rubidium osmium molybdenum oxide (Rb<sub>2</sub>Os<sub>2</sub>Mo<sub>6</sub>O<sub>27</sub>) (P-1), element: O / r2SCAN+U / principal component of the electric field gradient at the oxygen nucleus: 4.92 10²¹ V/m² / asymmetry parameter of the electric field gradient at the oxygen site: 0.10 / C<sub>Q</sub>(¹⁷O): 3.05 MHz / highest zero-field quadrupolar transition frequency of ¹⁷O: 0.91 MHz